Q: What does rev-vdW-DF2 give for MoI₄ adsorbed on the CH₃-precovered Si-terminated Mo₃Si(110) surface (7.4 CH₃/nm²) (1.35 nm² surface supercell) (remark: this method missed its lab check on clean surfaces; it may split as it lands; the layer has a lower arrangement that the search missed; it binds differently on the clean surface)?
A: The change in adsorption energy from the clean surface (positive if weaker) is 3.54 eV.

Task: estimate the r²SCAN+rVV10 result for a free-standing (-111) film of 6 cation layers cut from monoclinic (P21/c) Hf0.5Zr0.5O2 (Hf and Zr in alternate planes, with 2 H2O taken up on each face, doped with 1 Ti for Hf per 44 Å² cell, dopants in the second cation layer at the face with the higher vacuum level before doping) (remark: not checked against measurements).
Answer: solution energy (taking up rutile TiO2 and giving off monoclinic HfO2) 0.330 eV per Ti